Calculated properties

Formula & Case & Functional & net Bader charge of the molybdenum atom in the ground state [e] & Q$_{Bader}$ of Mo (final state, incl. core-hole charge) [e] & Initial-state ΔBE(Mo 3d5/2) range across like atoms (max − min) [eV] \\
\hline
pristine molybdenum (110) substrate & surface Mo atom (bonded to 10 Mo, and to C and O of the adsorbate; 0.1 Å above the adsorbate-free surface's top heavy atom; one of 2 alike) beside intact adsorbed CO, 0.89 nm⁻² coverage & r²SCAN on r²SCAN+rVV10 geometries & 0.25 & -0.18 & 0.08 \\